Formula  Space group  Theory  Extinction coefficient k of the film at 248 nm  Refractive index n of the film at 248 nm
AgHg$_{12}$  Im-3, No. 204  r2SCAN, with independent particles  1.84  0.64
In3Sb2Te  Immm  r2SCAN+rVV10, with independent particles  2.22  1.09
Ni$_{2}$GaO$_{4}$  Fd-3m, No. 227  r2SCAN, with independent particles  0.70  2.48
tetragonal PrCu2Sn2  I4/mmm, tetragonal  r2SCAN+rVV10, with independent particles  2.63  1.81
Gd$_{2}$CoSn$_{6}$  Cmmm, No. 65  r2SCAN, with independent particles  2.66  1.59
Zr$_{8}$O$_{3}$N$_{2}$  R-3m, No. 166  r2SCAN, with independent particles  1.95  1.95
LiSr$_{3}$Tl  Cmcm, No. 63  r2SCAN, with independent particles  1.42  0.81
Na$_{2}$CuIn$_{3}$  Cm, No. 8  r2SCAN, with independent particles  2.02  0.63
NiGaAlO$_{4}$  Imma, No. 74  r2SCAN with the gap of HSE06, with independent particles  0.30  2.19
Mn$_{3}$FeCo$_{4}$  P4/mmm, No. 123  r2SCAN, with independent particles  2.74  1.19
LiNpSb2  P4/nmm  r2SCAN, with independent particles  2.23  2.06
ScFeCo$_{2}$  R-3m, No. 166  r2SCAN, with independent particles  2.35  1.53
Sr$_{3}$Ir$_{2}$Sn$_{2}$  Pbcm, No. 57  r2SCAN+rVV10, with independent particles  1.58  1.62
Li$_{2}$CuW$_{2}$O$_{8}$  P-1, No. 2  r2SCAN+U with the gap of HSE06, with independent particles  0.14  2.41
La$_{3}$Sb$_{2}$S  P-3m1, No. 164  r2SCAN+rVV10, with independent particles  1.70  2.28
Ni$_{5}$Os$_{2}$  C2/c, No. 15  r2SCAN, with independent particles  2.67  1.15
MgHfBr$_{6}$  R3, No. 146  r2SCAN+U with the gap of HSE06, with independent particles  0.98  2.44
α-yttrium  -  r2SCAN, with independent particles  1.55  1.31
copper germanium telluride  Imm2, No. 44  r2SCAN, with independent particles  1.87  2.08